DFT results

With DFT-r2SCAN, we obtain for Pd4Ge4Se3S (P1) a mixing energy relative to PdGeS and PdGeSe in the Pca21 structure of 6.545 meV per atom.